Computed values

When Ra2InRuO6 in Fm-3m is calculated with r2SCAN with spin–orbit coupling, the orbital moments (spins along c, Ru) is -0.013 μB and the orbital moments (spins along a, Ru) is -0.011 μB.

When rhombohedral Ta₂NbCo₉ in No. 166 is calculated with r2SCAN with spin–orbit coupling, the orbital moments (spins along c, Ta) is -0.015 μB, the orbital moments (spins along a, Ta) is -0.012 μB and the orbital moments (spins along a, Nb) is -0.002 μB.

When tetragonal EuZnAsF in No. 129 is calculated with r2SCAN with spin–orbit coupling, the orbital moments (spins along c, Eu) is -0.050 μB and the orbital moments (spins along [110], Eu) is -0.046 μB.

When tetragonal Cr₂NiRh₅ in No. 139 is calculated with r2SCAN with spin–orbit coupling, the orbital moments (spins along c, Cr) is -0.001 μB.